First-principles data

SrNaInHg (P4/mmm, no. 123), (2,2) superlattice; PET-OMat-S (machine-learned potential); shear modulus (Hill average): 7.30 GPa; Young's modulus (Hill average): 19.72 GPa; Poisson's ratio (Hill average): 0.351; longitudinal speed of sound in a polycrystal: 2.328 km/s; transverse speed of sound in a polycrystal: 1.115 km/s; elastic Debye temperature: 120.0 K
Al2AsP (P3m1), 3 + 3 superlattice; SevenNet-0 (machine-learned potential); bulk modulus: 79 GPa